[r²SCAN+rVV10] Tl(0001) on top of HfGeO4(001) (scheelite type) (remark: this method failed a lab check: a work of adhesion's change between two substrates): work of interfacial separation per unit area = 0.46 J/m², work of adhesion Wad (at most 2γ_metal) = 0.46 J/m², θc = 92 deg
[r²SCAN+rVV10] tetragonal Mn2Au(001)/orthorhombic BiGaO3(001) interface (remark: this method failed a lab check: work of separation): interface separation energy = 1.91 J/m²
[r²SCAN+rVV10] Al(001) on Ti-ended Ti2AlN(0001) (211 MAX structure) (remark: this method failed its lab check): work of interfacial separation per unit area = 4.12 J/m², work of adhesion Wad (at most 2γ_metal) = 2.39 J/m², θc = 0 deg
[r²SCAN+rVV10] hexagonal Ti5Si3(10-10)/cubic HfW2(110) interface: interface separation energy = 5.84 J/m², shortest film–substrate distance = 2.41 Å, contact potential Vc = 0.02 eV